ordered Sr0.5Ca0.5S0.5Te0.5 in R3m, #160, +2% uniaxial deformation along [0001]
functional: HSE06@PBE
theoretical band gap: 2.36 eV

MoAlN2 in P63/mmc, #194
functional: DFT-PBEsol
density of states within about 0.2 eV of the Fermi level: 0.311 states/eV per atom

SiSn in P63/mmc
functional: DFT-PBE
density of states within about 0.2 eV of the Fermi level: 0.511 states/eV per atom
mean Fermi velocity: 9.961 10⁵ m/s

Co4CrTi in F-43m, #216, biaxially strained by -2.25% in the (001) plane, cell otherwise fixed
functional: DFT-PBEsol
magnetic moment: 0.99 μB per atom

CrMgO2 in R-3m, #166
functional: DFT-PBEsol
remark: not the ground state
density of states at the Fermi level: 0.405 states/eV per atom
mean Fermi velocity: 3.059 10⁵ m/s
spin polarisation near the Fermi level: -26.72 %

NbTa2TiC4 in Cmmm, #65, +1.6% biaxial strain parallel to (001)
functional: MACE-MPA-0 (machine-learned potential)
volume: 11.2 Å³ per atom

ordered Sn0.25Si0.25Ge0.5 in P3m1, #156, ordering with P3m1 symmetry, 33% of pairs unlike
functional: DFT-PBEsol
volume: 24.9 Å³ per atom

CuCrSeTe in P3m1, #156, -0.8% uniaxial deformation along [0001]
functional: MACE-MPA-0 (machine-learned potential)
energy relative to the unstrained cell: 0.199 meV/atom
uniaxial stress, positive in tension: -0.385 GPa